First-principles data

trigonal InGa$_{3}$S$_{4}$ (space group No. 156) | DFT (LDA) | theoretical smallest direct gap: 0.993 eV
tetragonal Cs$_{2}$HgF$_{4}$ (space group No. 139), ε$_{biax}$ = -3% in the (001) plane | DFT (LDA) | strain normal to the (001) plane: 2.765 %
cubic In$_{4}$As$_{3}$P (space group No. 215) | PW91 | volume: 28.6 Å³/atom
rhombohedral LiTaSe$_{3}$ (space group No. 167) | PET-OMAD-S (machine-learned potential) | formation energy: -0.71 eV/atom
WPI, sheet, keeping the WPBr lattice | DFT-PBEsol (remark: doubtful) | ionization energy: 5.81 eV
hexagonal HfFe$_{6}$Si$_{6}$ (space group No. 191) | PW91 (remark: not the ground state; doubtful: it includes the strain energy of another functional's geometry) | formation energy: -0.42 eV/atom
monoclinic BiSb$_{3}$SeTe$_{5}$ (space group No. 8), (001)-plane biaxial strain: -3%, cell clamped out of plane | r2SCAN+D3(BJ) | energy relative to the unstrained cell: 19.43 meV/atom | mean in-plane stress, positive in tension: -3.403 GPa
tetragonal MnFePd$_{6}$ (space group No. 123) | DFT-PBE | density of states within about 0.2 eV of the Fermi level: 0.730 states/eV per atom | spin polarisation near the Fermi level: -18.36 % | largest spin moment on one atom: 3.911 μB
gamma-dicalcium silicate (space group No. 62), (010)-plane biaxial strain: +2.4%, cell clamped out of plane | rigid-ion Morse (force field) | energy relative to the unstrained cell: 10.02 meV/atom | mean in-plane stress, positive in tension: 4.529 GPa
monoclinic Pt$_{2}$Ni$_{2}$GeSi$_{3}$ (space group No. 6) | PET-OMat-S (machine-learned potential) | shear modulus (Hill average): 64.16 GPa | Young's modulus (Hill average): 169.8 GPa
tetragonal NaCrN$_{2}$ (space group No. 122) | DFT-PBE | volume: 13.5 Å³/atom
dhcp aluminum, under +1.5% shear between [1$\bar{1}$00] and [11$\bar{2}$0] | EAM (force field) (remark: without LO-TO splitting) | highest zone-center phonon frequency: 303 cm-1
Ta$_{2}$SiS$_{2}$, sheet | DFT-PBE | density of states within about 0.2 eV of the Fermi level: 0.334 states/eV per atom | mean in-plane Young's modulus of the sheet: 117.0 N/m
MoVSn2Se8 (space group P2/m), at 6 GPa | r2SCAN+rVV10 | density of states within about 0.4 eV of the Fermi level: 0.500 states/eV per atom
monoclinic HfPtSe$_{4}$ (space group No. 10), uniaxially strained by +0.5% along [001] | PBE+D3(BJ) | energy relative to the unstrained cell: 0.090 meV/atom | uniaxial stress, positive in tension: 0.349 GPa
InGaNAs (space group R3m), +1% biaxial strain in the (11-20) plane | DFT (LDA) | density of states within about 0.2 eV of the Fermi level: 0.311 states/eV per atom | energy relative to the unstrained cell: 1.503 meV/atom | mean in-plane stress, positive in tension: 1.201 GPa